r2SCAN gives the SrIrSi₂(010) surface in Cmcm, No. 63 (terminated by Sr over Ir and, on the other side, terminated by Si over Si) an average surface energy of 1.43 J/m^2 and a mean tensile surface stress averaged over in-plane directions of 1.1 N/m.

r²SCAN+rVV10 gives the Sr₄SnSe₅(110) surface in I4, No. 79 (terminated by SrSe over SrSe, SrSe and SrSe, from the bulk band edges) an ionization potential of 4.15 eV.

r2SCAN gives the V₂Ru₃Zn(101) surface in P4/mmm, No. 123 (terminated by VRu over RuZn) an E_vac − EF of 3.95 eV.

r2SCAN gives the rock-salt YSe(110) surface (terminated by half a layer of YSe over YSe) a scalar surface stress ½ Tr f (positive if tensile) of 1.0 N/m.

HSE06 gives the AgCoF₅(110) surface in C2/c, No. 15 (terminated by half a layer of F over F and 2 Ag, from the bulk band edges) an ionization potential of 9.79 eV.

r²SCAN with HSE06 band edges gives N on the Ga site in Ga₇BN₈ in Cm, No. 8 (Wyckoff position 4b at (0.27, 0.25, 0.51)) (remark: further charges may be stable) an unpaired electron count at charge +2 of 0.00, an unpaired electron count at charge +1 of 1 and an unpaired electron count at charge 0 of 0.00.

r²SCAN+U predicts that GaV2O6 in Cm has an energy above the convex hull of 79 meV atom⁻¹ and a crystal density of 3.97 g/cm3.

r²SCAN+rVV10 with HSE06 band edges gives Bi₂O₂Se in C2/c, No. 15 a p-type pinning energy E_pin(p) − E_VBM of 0.62 eV.

r2SCAN gives the YGe(210) surface in Pnma, No. 62 (terminated by Ge over Y) a scalar surface stress ½ Tr f (positive if tensile) of 1.4 N/m.

r2SCAN gives the 2H-AgGaO₂(101̄0) surface (terminated by AgO₂ over 2 Ga) an offset of occupied surface levels above the VB edge of 0.26 eV and a scalar surface stress ½ Tr f (positive if tensile) of 1.7 N/m.

r²SCAN with HSE06 band edges gives a vacant Ca site in Ca₃SiO in Imma, No. 74 (Wyckoff site 8g, x = 0.25, y = 0.52, z = 0.25, growth conditions minimizing the defect's E_form) an energy of defect formation with the Fermi level at the gap centre of 0.88 eV.

r²SCAN with HSE06 band edges predicts that the O self-interstitial in SnB₄O₇ in Pmn2₁, No. 31 (remark: further charges may be stable) has a charge-state transition level (+/0) referenced to the VBM of 0.42 eV, a charge-state transition level (+/0) under the CBM of 4.37 eV, a charge-state transition level (0/2-) referenced to the VBM of 2.70 eV and a charge-state transition level (0/2-) under the CBM of 2.09 eV.

r²SCAN+rVV10 with HSE06 band edges predicts that Cl on the S site in Ga₂TeS₄ in I4/m, No. 87 (optimal growth conditions for forming the defect) (remark: further charges may be stable) has a formation energy at the VBM for charge state +1 of 0.01 eV, a formation energy at the VBM for charge state 0 of 1.74 eV and a formation energy at the VBM for charge state -1 of 2.98 eV.

r2SCAN predicts that the (131) surface of Sc6GeS5 in C2/m (ending in Sc6GeS5 over Sc6GeS5) has a scalar surface stress ½ Tr f (positive if tensile) of 1.7 N/m.

r²SCAN+rVV10 with HSE06 band edges predicts that interstitial Se in Ca2SiSe4 in Pnma (in the growth that favours it most) has a formation energy at the VBM for charge state +2 of -0.07 eV, a formation energy at the VBM for charge state +1 of 0.27 eV, a formation energy at the VBM for charge state 0 of 0.91 eV, a formation energy at the VBM for charge state -1 of 3.29 eV and a formation energy at the VBM for charge state -2 of 5.41 eV.

HSE06 gives a vacant Bi site in Ca₂Bi₂Se₅ in P3̄m1, No. 164 (remark: further charges may be stable) a charge-state transition level (+/3-) referenced to the VBM of 0.67 eV and a charge-state transition level (+/3-) under the CBM of 0.77 eV.